First-principles data

| Formula | Space group | Method | Remark | Result |
|---|---|---|---|---|
| cubic Mn2FeGa | - | HSE12 | doubtful | GH 39.52 GPa; Young's modulus (Voigt–Reuss–Hill average) 102.4 GPa; elastic stiffness c11 97.47 GPa; elastic stiffness c12 76.61 GPa; elastic stiffness c44 87.90 GPa; ν (Hill average) 0.296 |
| BaGa2Te4 | P4/nbm | HISS | - | GH 14.02 GPa; Young's modulus (Voigt–Reuss–Hill average) 35.15 GPa; elastic stiffness c11 37.37 GPa; elastic stiffness c12 14.92 GPa; elastic stiffness c13 12.79 GPa; elastic stiffness c33 62.01 GPa |
| Cd2Hg2ZnS5 | Cm | PET-MAD-S 1.6 (machine-learned potential) | - | GH 16.96 GPa; Young's modulus (Voigt–Reuss–Hill average) 46.52 GPa; ν (Hill average) 0.371; longitudinal sound velocity vl (polycrystalline) 3.778 km/s; polycrystalline transverse sound velocity 1.710 km/s; θD from elastic constants 197.9 K |
| Ba2IrPtO6 | Fm-3m | PET-OMat-S (machine-learned potential) | not the ground state | GH 19.53 GPa; Young's modulus (Voigt–Reuss–Hill average) 55.89 GPa; elastic stiffness c11 136.8 GPa; elastic stiffness c12 133.5 GPa; elastic stiffness c44 57.42 GPa; ν (Hill average) 0.431 |